formula	space group	system	functional	remark	result
Fe3CoMnNi	P4mm	on the lattice of Fe3CoPtNi	LDA	-	calculated band gap 0.00 eV
tetragonal ordered Mg0.75Zn0.25S0.5Se0.5	I4/mmm	ε_[100] = +2.25%, uniaxial	PBE	doubtful: the gap is so narrow that the bands may be inverted	mean electron mass 0.25 m_e